surface-hydroxylated (0001) α-Al$_{2}$O$_{3}$ (areal density of bridging OH = 15.3 nm⁻²), Ru atom (in a molecule with no bond to the surface; bonded to 10 C) of intact adsorbed RuCp2, areal coverage of 0.73 per square nanometer; r²SCAN+rVV10; minimum bond distance r$_{min}$(Ru–C) 2.17 Å; distance from Ru to its farthest bonded C neighbor 2.19 Å; height relative to the topmost heavy atom of the surface before adsorption 3.9 Å